Calculated properties

When a phosphorus interstitial defect (P_i) in hexagonal ruthenium (space group P63/mmc) (at 1 bar P2, assuming no compound formation) is calculated with RPBE on rescaled r2SCAN geometries (remark: not checked against measurements; the small cell strains the interstitial, raising its energy), the log10 of the phosphorus solubility (atoms per host atom) at 100 °C is -38.9, the log10 of the phosphorus solubility (atoms per host atom) at 400 °C is -23.9 and the log10 of the phosphorus solubility (atoms per host atom) at 800 °C is -16.9.